First-principles data

Al8PAs4Sb3 [R3m, rhombohedral] | PET-MAD-S 1.6 (machine-learned potential) | K0: 61 GPa